Y2Sc2InN5 (space group I4/mmm) by PET-MAD-S 1.6 (machine-learned potential) → V/N 13.0 A^3/atom